We ran DFT-LDA on HfO2 in the tetragonal P42/nmc phase with 6.25% tin substitution on the cation sublattice (0% biaxial strain relative to the polar phase's (111) plane, lowest-energy orientation for this phase, one Hf30Sn2O64 SQS cell) (remark: not checked against measurements) and found that its shortest axis of the pseudocubic unit cell is 5.012 Å, its middle pseudocubic lattice parameter is 5.022 Å and its max(a_pc, b_pc, c_pc) is 5.135 Å.
When HfO2, polar orthorhombic phase (Pca21) (-1% biaxial strain relative to the polar phase's (001) plane, lowest-energy orientation for this phase) is calculated with DFT-LDA (remark: not checked against measurements), the shortest axis of the pseudocubic unit cell is 4.928 Å, the middle pseudocubic lattice parameter is 5.032 Å and the max(a_pc, b_pc, c_pc) is 5.131 Å.